First-principles data

## gaseous GaBr2I, name: dibromoiodogallium
ωB97X-D3(BJ) results
ZPVE: 0.073 eV

## gaseous AlF(OH), name: fluoro(hydroxo)aluminium
ωB97X-D3(BJ) results
ZPVE: 0.420 eV

## gaseous Al(SiCl3)Cl2⁺, doublet, rearranged, cation of: dichloro(trichlorosilyl)aluminium
ωB97X-D3(BJ) results
ZPVE: 0.263 eV
lowest vibrational frequency in the harmonic approximation: 21 cm⁻¹
highest harmonic frequency: 726 cm⁻¹

## gaseous Zr(OMe)3⁺, singlet, cation of: trimethoxozirconium
ωB97X-D3(BJ) results
ZPVE: 3.434 eV

## gaseous MoSCl2, name: dichlorosulfidomolybdenum
ωB97X-D3(BJ) results
ZPVE: 0.110 eV

## gaseous Zn(MeCp), name: (methylcyclopentadienyl)zinc
ωB97X-D3(BJ) results
ZPVE: 3.030 eV

## gaseous SiPh(OMe)⁻, doublet, anion of: methoxo(phenyl)silicon
ωB97X-D3(BJ) results
ZPVE: 3.584 eV

## gaseous Si(SiMe3)Cl2⁻, singlet, anion of: dichloro(trimethylsilyl)silicon
ωB97X-D3(BJ) results
ZPVE: 3.118 eV